First-principles data

Fm-3m Pt(100) on Cm InGa3N4(010) [wurtzite (11-20)] by r²SCAN+rVV10 with HSE06 band edges (remark: this method failed a lab check: a barrier's change between two metals on one substrate) → electron barrier 0.682 eV, hole barrier 1.51 eV
CdTe0.0625S0.9375/magnesium selenide, strained to InP (001) by HSE06 + SOC → electron barrier from the first layer into the second 1.23 eV, hole barrier from the first layer into the second 0.505 eV, calculated first layer's gap 1.79 eV, calculated second layer's gap 3.52 eV
AlGa3N4(010) [wurtzite (11-20)] on top of copper aluminum diselenide (103) by r²SCAN+rVV10 with HSE06 band edges → valence offset (film less substrate) -1.48 eV, conduction offset (film less substrate) -0.0583 eV
gallium arsenide (110) on top of Sr3Ti2O7(001), fit 2 by r²SCAN+rVV10 with HSE06 band edges → valence offset (film less substrate) 2.66 eV, conduction offset (film less substrate) 0.513 eV
β-MoTe2(001)/HfRu(110) junction by r²SCAN+rVV10 → work of separation 1.80 J/m², shortest distance across 2.53 Å, contact potential 0.199 eV
calcium(100)/platinum diphosphide (100) junction by r²SCAN+rVV10 (remark: this method failed a lab check: work of separation) → work of separation 2.47 J/m²
rubidium auride (110) on top of tin dioxide (110), fit 2 by r²SCAN+rVV10 with HSE06 band edges → valence offset (film less substrate) 3.01 eV, conduction offset (film less substrate) 0.336 eV
aluminum(110)/lanthanum oxytelluride (103) junction by r²SCAN+rVV10 → shortest distance across 1.84 Å, interface dipole 1.60 eV
LaCuO3(10-14) contact on germanium(110) by r²SCAN+rVV10 with HSE06 band edges (remark: this method failed a lab check: a barrier's change between two metals on one substrate) → electron barrier 0.793 eV, hole barrier -0.122 eV
rhenium(0001)/neodymium oxyselenide (0001) junction by r²SCAN+rVV10 (remark: this method failed a lab check: work of separation) → work of separation 1.48 J/m²
1L antimonene/molybdenum(110) by r²SCAN+rVV10 → unrelaxed work of separation 1.79 J/m², spacing 2.52 Å, work function of the contact 4.63 eV, change of vacuum level on adding the sheet -0.288 eV
Im-3m Fe(111) on Pnma SrZnO2(001) by r²SCAN+rVV10 (remark: this method failed a lab check: work of separation) → work of separation 1.83 J/m²
Fm-3m Au(110) on Ibam Ba2ZnSb2(010), fit 2 by r²SCAN+rVV10 with HSE06 band edges (remark: this method failed a lab check: a barrier's change between two metals on one substrate) → electron barrier 0.332 eV, hole barrier 0.283 eV
tantalum dioxide (100)/cubic boron nitride (110) junction by r²SCAN+rVV10 (remark: this method failed a lab check: work of separation) → work of separation 1.60 J/m²
Ti3Pd in contact with amorphous alumina by r²SCAN with HSE06 band edges (remark: a learned potential made the glass; doubtful) → hole barrier 4.54 eV
Pnma AlO2H(100) on Fd-3m Si(100), fit 2 by r²SCAN+rVV10 → shortest distance across 1.87 Å, interface dipole -1.50 eV
CF on MoS2 by r²SCAN+rVV10 with HSE06 band edges → electron barrier from the lower sheet into the upper 0.107 eV
technetium(10-10)/cubic tantalum nitride (100) junction by r²SCAN+rVV10 → work of separation 3.70 J/m², shortest distance across 2.14 Å, contact potential 1.57 eV
P-43m Cu3VSe4(110) on I-42d CuGaSe2(110) by r²SCAN+rVV10 with HSE06 band edges → valence offset (film less substrate) 0.298 eV, conduction offset (film less substrate) 0.631 eV
Pt3Te4(0001)/magnesium oxide (100) junction by r²SCAN+rVV10 → shortest distance across 3.21 Å, interface dipole 0.529 eV
Ba2ZnO3(001) on top of Rb2HgO2(001) by r²SCAN+rVV10 with HSE06 band edges → valence offset (film less substrate) 0.662 eV, conduction offset (film less substrate) 1.74 eV
hafnium tin oxide (HfSnO4) [Cmmm] by r2SCAN meta-GGA → density 8.09 g/cm³, energy above competing phases 26 meV/atom, cohesive energy 6.31 eV/atom
yttrium phosphide (100) contact on beryllium selenide (100), fit 2 by r²SCAN+rVV10 with HSE06 band edges (remark: this method failed a lab check: a barrier's change between two metals on one substrate) → electron barrier 2.61 eV, hole barrier 0.728 eV
aluminum(110)/germanium nitride (10-10) junction, fit 2 by r²SCAN+rVV10 (remark: this method failed a lab check: work of separation) → work of separation 2.85 J/m²